Simulation summary

crystal; symmetry; case; theory; remark; result
monoclinic HfO2; P21/c; Al on Hf's site next to Sn on Hf's site, charge 0, spin 1/2, about C1 symmetry; DD-PBE0 on HSE06 geometries; a lower, rearranged state exists; "total aluminum spin population -0.01 electrons; total hafnium spin population -0.01 electrons; total oxygen spin population 1.03 electrons; total tin spin population -0.01 electrons"
hydroxylated (101) face of α-cristobalite SiO2 with 4.9 OH nm⁻² present as single silanols; -; "band of the antisymmetric Mo-N stretch of N bonded to two C and Mo (mixed with the symmetric N-C stretch of CH3 bonded to N; rock of CH3 bonded to N; one mode per cell) at the reacting site after the step O-Mo(NMe2)3* → O-MoH(NMe2)2* + MeN=CH2 (earlier: Mo(NMe2)4 binds at O-H and loses NMe2 as HNMe2), 1.6 nm² cell"; rev-vdW-DF2; "such values missed their lab check in r2SCAN+rVV10; the product may have lower forms"; harm. freq. 580 cm-1